Computed values

compound	space group	method	remark	result
Ca4P2HI	R-3m	LDA	-	m_h* (harmonic average over directions) 0.839 m_e
Cd1 Mg2 O5 Zn2	No. 119	MS-PBEl	-	m_h* (harmonic average over directions) 0.959 m_e
Ag1 Cs1 Mg1 S2	No. 67	TASK	doubtful	m_h* (harmonic average over directions) 0.773 m_e
Al1 In1 N5 Sc3	No. 107	GGA-PBEsol	doubtful: the gap is so narrow that the bands may be inverted	m_h* (harmonic average over directions) 0.340 m_e
Cd3 Pb1 Se6 Zn2	No. 8	r2SCAN+SOC	doubtful	m_h* (harmonic average over directions) 1.380 m_e
Al4 Cu1 O8 Sc1	No. 160	HSEsol	doubtful	m_h* (harmonic average over directions) 5.081 m_e
Cd3 Te4 Zn1	No. 160	r2SCAN+SOC	-	m_h* (harmonic average over directions) 0.176 m_e
Ag2 Cd1 Te4 Zr1	No. 121	r²SCAN	-	m_h* (harmonic average over directions) 0.781 m_e
Cd1 Mg2 Se2 Te1	No. 36	GGA-PBEsol	-	m_h* (harmonic average over directions) 0.428 m_e; Hill-averaged shear modulus G_H 13.65 GPa; E_Hill 37.17 GPa; polycrystalline Poisson's ratio ν (Hill average) 0.361; longitudinal sound speed in the polycrystalline material 3.829 km/s
Ag4 Ca1 Cd1 S4	No. 12	r²SCAN	doubtful	m_h* (harmonic average over directions) 0.687 m_e
lithium hexafluorotitanate	No. 162	r2SCAN+rVV10	-	m_h* (harmonic average over directions) 2.130 m_e
Ir1 Rb1 S2	No. 160	WC	-	m_h* (harmonic average over directions) 0.944 m_e